Simulation summary

| Crystal | Case | Functional | Remark | Result |
|---|---|---|---|---|
| gaseous In(NH3) | name: ammineindium | G0W0@ωB97X-D3(BJ)//ωB97X-D3(BJ) | not checked against measurements | binding energy of occupied level 1, counted from the highest, with levels of like energy grouped 4.7 eV; binding energy of occupied level 2, counted from the highest, with levels of like energy grouped 9.1 eV; binding energy of occupied level 3, counted from the highest, with levels of like energy grouped 9.7 eV; binding energy of occupied level 4, counted from the highest, with levels of like energy grouped 12.8 eV; binding energy of occupied level 5, counted from the highest, with levels of like energy grouped 17.6 eV; binding energy of occupied level 6, counted from the highest, with levels of like energy grouped 23.2 eV |
| gaseous Sn(acac)2 | name: bis(acetylacetonato)tin | G0W0@ωB97X-D3(BJ)//ωB97X-D3(BJ) | - | binding energy of occupied level 1, counted from the highest, with levels of like energy grouped 8.7 eV |
| gaseous BMe2(acac) | name: (acetylacetonato)dimethylborane | G0W0@ωB97X-D3(BJ)//ωB97X-D3(BJ) | - | binding energy of occupied level 1, counted from the highest, with levels of like energy grouped 8.9 eV; binding energy of occupied level 2, counted from the highest, with levels of like energy grouped 10.6 eV; binding energy of occupied level 3, counted from the highest, with levels of like energy grouped 11.0 eV; binding energy of occupied level 4, counted from the highest, with levels of like energy grouped 11.4 eV; binding energy of occupied level 5, counted from the highest, with levels of like energy grouped 12.5 eV; binding energy of occupied level 6, counted from the highest, with levels of like energy grouped 12.9 eV |
| gaseous ZnCpCl | name: chloro(cyclopentadienyl)zinc | G0W0@ωB97X-D3(BJ)//ωB97X-D3(BJ) | - | binding energy of occupied level 1, counted from the highest, with levels of like energy grouped 9.2 eV |
| gaseous TiH2F2 | name: difluorodihydridotitanium | G0W0@ωB97X-D3(BJ)//ωB97X-D3(BJ) | not checked against measurements | binding energy of occupied level 1, counted from the highest, with levels of like energy grouped 12.0 eV; binding energy of occupied level 2, counted from the highest, with levels of like energy grouped 12.4 eV; binding energy of occupied level 3, counted from the highest, with levels of like energy grouped 15.6 eV; binding energy of occupied level 4, counted from the highest, with levels of like energy grouped 15.9 eV; binding energy of occupied level 5, counted from the highest, with levels of like energy grouped 16.5 eV; binding energy of occupied level 6, counted from the highest, with levels of like energy grouped 36.5 eV |
| gaseous AuMe2(PMe3) | name: dimethyl(trimethylphosphine)gold | G0W0@ωB97X-D3(BJ)//ωB97X-D3(BJ) | not checked against measurements | binding energy of occupied level 1, counted from the highest, with levels of like energy grouped 6.2 eV; binding energy of occupied level 2, counted from the highest, with levels of like energy grouped 8.3 eV; binding energy of occupied level 3, counted from the highest, with levels of like energy grouped 8.6 eV; binding energy of occupied level 4, counted from the highest, with levels of like energy grouped 9.5 eV; binding energy of occupied level 5, counted from the highest, with levels of like energy grouped 9.8 eV; binding energy of occupied level 6, counted from the highest, with levels of like energy grouped 10.2 eV |
| gaseous In(hmds) | name: (bis(trimethylsilyl)amido)indium | G0W0@ωB97X-D3(BJ)//ωB97X-D3(BJ) | - | binding energy of occupied level 1, counted from the highest, with levels of like energy grouped 8.3 eV |
| gaseous Ta(OH)2 | name: dihydroxotantalum | G0W0@ωB97X-D3(BJ)//ωB97X-D3(BJ) | not checked against measurements; a ground state's spin is unsure | binding energy of occupied level 1, counted from the highest, with levels of like energy grouped 6.8 eV; binding energy of occupied level 2, counted from the highest, with levels of like energy grouped 7.4 eV; binding energy of occupied level 3, counted from the highest, with levels of like energy grouped 7.6 eV; binding energy of occupied level 4, counted from the highest, with levels of like energy grouped 12.3 eV; binding energy of occupied level 5, counted from the highest, with levels of like energy grouped 13.0 eV; binding energy of occupied level 6, counted from the highest, with levels of like energy grouped 16.4 eV |
| gaseous Mg(OH)(dmap) | name: (1-dimethylamino-2-propoxo)(hydroxo)magnesium | G0W0@ωB97X-D3(BJ)//ωB97X-D3(BJ) | - | binding energy of occupied level 1, counted from the highest, with levels of like energy grouped 9.1 eV |
| gaseous Te(OEt)2 | name: diethoxotellurium | G0W0@ωB97X-D3(BJ)//ωB97X-D3(BJ) | - | binding energy of occupied level 1, counted from the highest, with levels of like energy grouped 8.1 eV |
| gaseous GeHMeCl2 | name: dichloro(methyl)germane | G0W0@ωB97X-D3(BJ)//ωB97X-D3(BJ) | - | binding energy of occupied level 1, counted from the highest, with levels of like energy grouped 11.3 eV; binding energy of occupied level 2, counted from the highest, with levels of like energy grouped 11.6 eV; binding energy of occupied level 3, counted from the highest, with levels of like energy grouped 12.0 eV; binding energy of occupied level 4, counted from the highest, with levels of like energy grouped 13.4 eV; binding energy of occupied level 5, counted from the highest, with levels of like energy grouped 13.6 eV; binding energy of occupied level 6, counted from the highest, with levels of like energy grouped 15.3 eV |
| gaseous InCl2(NMe2) | name: dichloro(dimethylamido)indium | G0W0@ωB97X-D3(BJ)//ωB97X-D3(BJ) | - | binding energy of occupied level 1, counted from the highest, with levels of like energy grouped 8.8 eV |
| gaseous RuI3 | name: ruthenium triiodide | G0W0@ωB97X-D3(BJ)//ωB97X-D3(BJ) | not checked against measurements | binding energy of occupied level 1, counted from the highest, with levels of like energy grouped 9.0 eV; binding energy of occupied level 2, counted from the highest, with levels of like energy grouped 9.0 eV; binding energy of occupied level 3, counted from the highest, with levels of like energy grouped 9.2 eV; binding energy of occupied level 4, counted from the highest, with levels of like energy grouped 9.3 eV; binding energy of occupied level 5, counted from the highest, with levels of like energy grouped 9.6 eV; binding energy of occupied level 6, counted from the highest, with levels of like energy grouped 9.6 eV |
| gaseous Cu(acac)(thf) | name: (acetylacetonato)(tetrahydrofuran)copper | G0W0@ωB97X-D3(BJ)//ωB97X-D3(BJ) | not checked against measurements | binding energy of occupied level 1, counted from the highest, with levels of like energy grouped 6.8 eV; binding energy of occupied level 2, counted from the highest, with levels of like energy grouped 7.7 eV; binding energy of occupied level 3, counted from the highest, with levels of like energy grouped 8.0 eV; binding energy of occupied level 4, counted from the highest, with levels of like energy grouped 8.3 eV; binding energy of occupied level 5, counted from the highest, with levels of like energy grouped 8.5 eV; binding energy of occupied level 6, counted from the highest, with levels of like energy grouped 9.6 eV |
| gaseous Ti(NEtMe)3 | name: tris(ethylmethylamido)titanium | G0W0@ωB97X-D3(BJ)//ωB97X-D3(BJ) | not checked against measurements | binding energy of occupied level 1, counted from the highest, with levels of like energy grouped 6.3 eV; binding energy of occupied level 2, counted from the highest, with levels of like energy grouped 7.8 eV; binding energy of occupied level 3, counted from the highest, with levels of like energy grouped 8.1 eV; binding energy of occupied level 4, counted from the highest, with levels of like energy grouped 10.6 eV; binding energy of occupied level 5, counted from the highest, with levels of like energy grouped 11.0 eV; binding energy of occupied level 6, counted from the highest, with levels of like energy grouped 12.2 eV |
| gaseous ZnMe(nPr) | name: methyl(propyl)zinc | G0W0@ωB97X-D3(BJ)//ωB97X-D3(BJ) | - | binding energy of occupied level 1, counted from the highest, with levels of like energy grouped 9.1 eV |
| gaseous BMeI | name: iodo(methyl)boron | G0W0@ωB97X-D3(BJ)//ωB97X-D3(BJ) | not checked against measurements | binding energy of occupied level 1, counted from the highest, with levels of like energy grouped 8.0 eV; binding energy of occupied level 2, counted from the highest, with levels of like energy grouped 10.1 eV; binding energy of occupied level 3, counted from the highest, with levels of like energy grouped 10.4 eV; binding energy of occupied level 4, counted from the highest, with levels of like energy grouped 10.5 eV; binding energy of occupied level 5, counted from the highest, with levels of like energy grouped 12.1 eV; binding energy of occupied level 6, counted from the highest, with levels of like energy grouped 12.5 eV |
| gaseous AsH2 | name: arsenic dihydride | G0W0@ωB97X-D3(BJ)//ωB97X-D3(BJ) | not checked against measurements | binding energy of occupied level 1, counted from the highest, with levels of like energy grouped 9.4 eV; binding energy of occupied level 2, counted from the highest, with levels of like energy grouped 10.9 eV; binding energy of occupied level 3, counted from the highest, with levels of like energy grouped 11.4 eV; binding energy of occupied level 4, counted from the highest, with levels of like energy grouped 13.1 eV; binding energy of occupied level 5, counted from the highest, with levels of like energy grouped 19.6 eV; binding energy of occupied level 6, counted from the highest, with levels of like energy grouped 20.6 eV |
| gaseous Zr(NMe2)3(OSiH3) | name: tris(dimethylamido)(siloxo)zirconium | G0W0@ωB97X-D3(BJ)//ωB97X-D3(BJ) | not checked against measurements | binding energy of occupied level 1, counted from the highest, with levels of like energy grouped 8.3 eV; binding energy of occupied level 2, counted from the highest, with levels of like energy grouped 10.7 eV; binding energy of occupied level 3, counted from the highest, with levels of like energy grouped 10.8 eV; binding energy of occupied level 4, counted from the highest, with levels of like energy grouped 11.3 eV; binding energy of occupied level 5, counted from the highest, with levels of like energy grouped 12.9 eV; binding energy of occupied level 6, counted from the highest, with levels of like energy grouped 13.1 eV |
| gaseous Cu(hfac)2 | name: bis(hexafluoroacetylacetonato)copper | G0W0@ωB97X-D3(BJ)//ωB97X-D3(BJ) | not checked against measurements | binding energy of occupied level 1, counted from the highest, with levels of like energy grouped 10.1 eV; binding energy of occupied level 2, counted from the highest, with levels of like energy grouped 10.5 eV; binding energy of occupied level 3, counted from the highest, with levels of like energy grouped 10.5 eV; binding energy of occupied level 4, counted from the highest, with levels of like energy grouped 11.4 eV; binding energy of occupied level 5, counted from the highest, with levels of like energy grouped 11.7 eV; binding energy of occupied level 6, counted from the highest, with levels of like energy grouped 12.0 eV |
| gaseous RhCp(CO)(thf) | name: carbonyl(cyclopentadienyl)(tetrahydrofuran)rhodium | G0W0@ωB97X-D3(BJ)//ωB97X-D3(BJ) | not checked against measurements | binding energy of occupied level 1, counted from the highest, with levels of like energy grouped 6.3 eV; binding energy of occupied level 2, counted from the highest, with levels of like energy grouped 7.2 eV; binding energy of occupied level 3, counted from the highest, with levels of like energy grouped 7.9 eV; binding energy of occupied level 4, counted from the highest, with levels of like energy grouped 8.5 eV; binding energy of occupied level 5, counted from the highest, with levels of like energy grouped 9.1 eV; binding energy of occupied level 6, counted from the highest, with levels of like energy grouped 9.6 eV |
| gaseous ZrCpF | name: (cyclopentadienyl)fluorozirconium | G0W0@ωB97X-D3(BJ)//ωB97X-D3(BJ) | not checked against measurements | binding energy of occupied level 1, counted from the highest, with levels of like energy grouped 6.2 eV; binding energy of occupied level 2, counted from the highest, with levels of like energy grouped 6.7 eV; binding energy of occupied level 3, counted from the highest, with levels of like energy grouped 9.5 eV; binding energy of occupied level 4, counted from the highest, with levels of like energy grouped 13.3 eV; binding energy of occupied level 5, counted from the highest, with levels of like energy grouped 13.4 eV; binding energy of occupied level 6, counted from the highest, with levels of like energy grouped 13.5 eV |
| gaseous Rh(OAc) | name: (acetato)rhodium | G0W0@ωB97X-D3(BJ)//ωB97X-D3(BJ) | not checked against measurements | binding energy of occupied level 1, counted from the highest, with levels of like energy grouped 8.7 eV; binding energy of occupied level 2, counted from the highest, with levels of like energy grouped 9.0 eV; binding energy of occupied level 3, counted from the highest, with levels of like energy grouped 9.6 eV; binding energy of occupied level 4, counted from the highest, with levels of like energy grouped 9.9 eV; binding energy of occupied level 5, counted from the highest, with levels of like energy grouped 10.3 eV; binding energy of occupied level 6, counted from the highest, with levels of like energy grouped 10.3 eV |
| gaseous WMe3 | name: trimethyltungsten | G0W0@ωB97X-D3(BJ)//ωB97X-D3(BJ) | not checked against measurements | binding energy of occupied level 1, counted from the highest, with levels of like energy grouped 7.3 eV; binding energy of occupied level 2, counted from the highest, with levels of like energy grouped 7.8 eV; binding energy of occupied level 3, counted from the highest, with levels of like energy grouped 9.9 eV; binding energy of occupied level 4, counted from the highest, with levels of like energy grouped 10.2 eV; binding energy of occupied level 5, counted from the highest, with levels of like energy grouped 11.0 eV; binding energy of occupied level 6, counted from the highest, with levels of like energy grouped 11.3 eV |
| gaseous Co(CO)(NO)(PMe3) | name: carbonyl(nitrosyl)(trimethylphosphine)cobalt | G0W0@ωB97X-D3(BJ)//ωB97X-D3(BJ) | not checked against measurements; spin-contaminated | binding energy of occupied level 1, counted from the highest, with levels of like energy grouped 7.1 eV; binding energy of occupied level 2, counted from the highest, with levels of like energy grouped 7.3 eV; binding energy of occupied level 3, counted from the highest, with levels of like energy grouped 7.4 eV; binding energy of occupied level 4, counted from the highest, with levels of like energy grouped 7.7 eV; binding energy of occupied level 5, counted from the highest, with levels of like energy grouped 7.8 eV; binding energy of occupied level 6, counted from the highest, with levels of like energy grouped 7.9 eV |
| gaseous PN | name: phosphorus mononitride | G0W0@ωB97X-D3(BJ)//ωB97X-D3(BJ) | - | binding energy of occupied level 1, counted from the highest, with levels of like energy grouped 12.0 eV; binding energy of occupied level 2, counted from the highest, with levels of like energy grouped 12.3 eV; binding energy of occupied level 3, counted from the highest, with levels of like energy grouped 16.7 eV |
| gaseous RuBr2(CO)4 | name: dibromotetracarbonylruthenium | G0W0@ωB97X-D3(BJ)//ωB97X-D3(BJ) | not checked against measurements | binding energy of occupied level 1, counted from the highest, with levels of like energy grouped 9.3 eV; binding energy of occupied level 2, counted from the highest, with levels of like energy grouped 9.4 eV; binding energy of occupied level 3, counted from the highest, with levels of like energy grouped 9.4 eV; binding energy of occupied level 4, counted from the highest, with levels of like energy grouped 9.6 eV; binding energy of occupied level 5, counted from the highest, with levels of like energy grouped 11.1 eV; binding energy of occupied level 6, counted from the highest, with levels of like energy grouped 11.4 eV |
| gaseous Zn(NHtBu) | name: (tert-butylamido)zinc | G0W0@ωB97X-D3(BJ)//ωB97X-D3(BJ) | not checked against measurements | binding energy of occupied level 1, counted from the highest, with levels of like energy grouped 7.6 eV; binding energy of occupied level 2, counted from the highest, with levels of like energy grouped 8.1 eV; binding energy of occupied level 3, counted from the highest, with levels of like energy grouped 8.5 eV; binding energy of occupied level 4, counted from the highest, with levels of like energy grouped 11.0 eV; binding energy of occupied level 5, counted from the highest, with levels of like energy grouped 11.3 eV; binding energy of occupied level 6, counted from the highest, with levels of like energy grouped 11.9 eV |
| gaseous WClBr3 | name: tribromochlorotungsten | G0W0@ωB97X-D3(BJ)//ωB97X-D3(BJ) | not checked against measurements | binding energy of occupied level 1, counted from the highest, with levels of like energy grouped 8.2 eV; binding energy of occupied level 2, counted from the highest, with levels of like energy grouped 10.8 eV; binding energy of occupied level 3, counted from the highest, with levels of like energy grouped 11.0 eV; binding energy of occupied level 4, counted from the highest, with levels of like energy grouped 11.3 eV; binding energy of occupied level 5, counted from the highest, with levels of like energy grouped 11.9 eV; binding energy of occupied level 6, counted from the highest, with levels of like energy grouped 12.3 eV |
| gaseous RuI(CO)3 | name: tricarbonyliodoruthenium | G0W0@ωB97X-D3(BJ)//ωB97X-D3(BJ) | not checked against measurements | binding energy of occupied level 1, counted from the highest, with levels of like energy grouped 8.6 eV; binding energy of occupied level 2, counted from the highest, with levels of like energy grouped 8.7 eV; binding energy of occupied level 3, counted from the highest, with levels of like energy grouped 9.9 eV; binding energy of occupied level 4, counted from the highest, with levels of like energy grouped 9.9 eV; binding energy of occupied level 5, counted from the highest, with levels of like energy grouped 10.1 eV; binding energy of occupied level 6, counted from the highest, with levels of like energy grouped 10.2 eV |
| gaseous ReH2 | name: rhenium dihydride | G0W0@ωB97X-D3(BJ)//ωB97X-D3(BJ) | not checked against measurements; a ground state's spin is unsure | binding energy of occupied level 1, counted from the highest, with levels of like energy grouped 8.8 eV; binding energy of occupied level 2, counted from the highest, with levels of like energy grouped 9.9 eV; binding energy of occupied level 3, counted from the highest, with levels of like energy grouped 10.4 eV; binding energy of occupied level 4, counted from the highest, with levels of like energy grouped 10.6 eV; binding energy of occupied level 5, counted from the highest, with levels of like energy grouped 11.1 eV; binding energy of occupied level 6, counted from the highest, with levels of like energy grouped 11.3 eV |
| gaseous TaCl4(NMe2) | name: tetrachloro(dimethylamido)tantalum | G0W0@ωB97X-D3(BJ)//ωB97X-D3(BJ) | not checked against measurements | binding energy of occupied level 1, counted from the highest, with levels of like energy grouped 10.1 eV; binding energy of occupied level 2, counted from the highest, with levels of like energy grouped 10.6 eV; binding energy of occupied level 3, counted from the highest, with levels of like energy grouped 11.3 eV; binding energy of occupied level 4, counted from the highest, with levels of like energy grouped 12.0 eV; binding energy of occupied level 5, counted from the highest, with levels of like energy grouped 12.2 eV; binding energy of occupied level 6, counted from the highest, with levels of like energy grouped 12.9 eV |